First-principles data

gas-phase negative ion formation via e⁻ + Mo(O)HCl → MoHCl⁻ + O by ωB97M-V//ωB97X-D3(BJ) (remark: not checked against measurements) -> thermochemical onset at 0 K 4.77 eV
gas-phase dissociative electron attachment e⁻ + InH(NEt2) → InH⁻ + NEt2 by r²SCAN-D4//ωB97X-D3(BJ) (remark: not checked against measurements) -> thermochemical onset at 0 K 0.63 eV
gas-phase dissociative ionization e⁻ + MoO2Cl2(OMe2) → MoO2Cl(OMe2) + Cl⁺ + 2 e⁻ by PBE0-D3(BJ)//ωB97X-D3(BJ) (remark: not checked against measurements) -> thermochemical onset at 0 K 16.46 eV
Br⁻ + CClBrI⁺ ion-pair channel of gas-phase CClBr2I under electron impact by ωB97M-V//ωB97X-D3(BJ) (remark: not checked against measurements) -> thermochemical onset at 0 K 6.69 eV
gas-phase ion-pair formation e⁻ + Hacac → CH3CCHC(O)CH3⁺ + OH⁻ + e⁻, parent molecule: acetylacetone (enol) by ωB97M-V//ωB97X-D3(BJ) (remark: not checked against measurements) -> thermochemical onset at 0 K 10.85 eV
gas-phase negative ion formation via e⁻ + OsF2 → OsF⁻ + F by B2GP-PLYP-D3(BJ)//ωB97X-D3(BJ) (remark: not checked against measurements) -> thermochemical onset at 0 K 3.52 eV
F⁻ + RuO3F⁺ ion-pair channel of gas-phase RuO3F2 under electron impact by PBE0-D3(BJ)//ωB97X-D3(BJ) (remark: not checked against measurements; the double hybrid and the other functionals disagree) -> thermochemical onset at 0 K 8.94 eV
gas-phase dissociative attachment (e + ZnCl2(PH3) → Cl + ZnCl(PH3)⁻, anion made up of weakly associated fragments) by r²SCAN-D4//ωB97X-D3(BJ) (remark: not checked against measurements) -> thermochemical onset at 0 K 2.61 eV